Simulation summary

RbTlTe in Pnma by r²SCAN => calculated largest energy gap near the Fermi level 1.533 eV, calculated HOMO-LUMO energy gap ΔEHL 1.533 eV
AlGaN₂ in P3m1, O dopant on a N site (O_N) (next to 1 Al and 3 Ga), +0.5% equibiaxial strain parallel to (0001), O doping level 25% by GGA-PBE => calculated largest energy gap near the Fermi level 0.994 eV, calculated HOMO-LUMO energy gap ΔEHL 0.000 eV
HfZrO4 in P-4m2, neutral O vacancy (next to 2 Zr), 48-atom cell by HSE06@PBE => calculated largest energy gap near the Fermi level 3.608 eV, calculated HOMO-LUMO energy gap ΔEHL 2.095 eV
Li₂NbO₆Ta in Amm2, neutral Li vacancy defect (Vac_Li), 30-atom host supercell by GGA-PBE => calculated largest energy gap near the Fermi level 3.411 eV, calculated HOMO-LUMO energy gap ΔEHL 0.000 eV
MoS₃TeW in P3m1, neutral Mo-on-W antisite defect (Mo_W), 24-atom host supercell by HSE06@PBE => calculated largest energy gap near the Fermi level 0.872 eV, calculated HOMO-LUMO energy gap ΔEHL 0.872 eV
CsRbTeSe4 in Cm, neutral Te-on-Se antisite (site 2 of 2), 28-atom cell by r²SCAN => calculated largest energy gap near the Fermi level 1.225 eV, calculated HOMO-LUMO energy gap ΔEHL 1.225 eV
Cd₄HgMg₂Te₈Zn in Imm2, neutral Zn-on-Mg antisite defect (Zn_Mg) (site 1 of 2), 32-atom host supercell by GGA-PBE => calculated largest energy gap near the Fermi level 0.575 eV, calculated HOMO-LUMO energy gap ΔEHL 0.575 eV
Cd₄SSeTe₂ in Pm, neutral Te vacancy defect (Vac_Te) (site 1 of 2), 32-atom host supercell by WC => calculated largest energy gap near the Fermi level 0.683 eV, calculated HOMO-LUMO energy gap ΔEHL 0.683 eV
LuScSi2O7 in C2, F substituting for O (site 4 of 4), 1 in 21 by GGA-PBE => calculated largest energy gap near the Fermi level 4.558 eV, calculated HOMO-LUMO energy gap ΔEHL 0.000 eV
zincblende aluminum phosphide in F4̄3m, Mg dopant on an Al site (Mg_Al), site fraction 1/16 by RPBE => calculated largest energy gap near the Fermi level 1.737 eV, calculated HOMO-LUMO energy gap ΔEHL 0.000 eV; vs lab value: undoped AlP (sphalerite, F-43m): band gap 2.5 eV (298 K)
Si₅Sn in I4̄m2, Bi dopant on a Sn site (Bi_Sn), site fraction 1/5 by AM05 => calculated largest energy gap near the Fermi level 0.258 eV, calculated HOMO-LUMO energy gap ΔEHL 0.000 eV
AgLiO₆Ta₂ in R3 by HSE => calculated largest energy gap near the Fermi level 3.771 eV, calculated HOMO-LUMO energy gap ΔEHL 3.771 eV
C₅GeSi₅Sn in R3, B dopant on a Si site (B_Si) (site 2 of 3), site fraction 1/10 by r²SCAN => calculated largest energy gap near the Fermi level 1.729 eV, calculated HOMO-LUMO energy gap ΔEHL 0.000 eV
Pt₂Se₃Te, neutral Pt-on-Te antisite defect (Pt_Te) in a sheet, 24-atom host supercell by GGA-PBEsol => calculated largest energy gap near the Fermi level 0.272 eV, calculated HOMO-LUMO energy gap ΔEHL 0.272 eV
FeLaO₆Sr₂ in R3̄, Na dopant on a Sr site (Na_Sr), site fraction 1/6 by WC => calculated largest energy gap near the Fermi level 0.624 eV, calculated HOMO-LUMO energy gap ΔEHL 0.000 eV
β-Si3N4 in P63/m, O substituting for N (site 1 of 2), 1 in 16 by GGA-PBE => calculated largest energy gap near the Fermi level 4.207 eV, calculated HOMO-LUMO energy gap ΔEHL 0.000 eV; vs lab value: undoped Si3N4 (amorphous): band gap 5.0 eV (stoichiometric)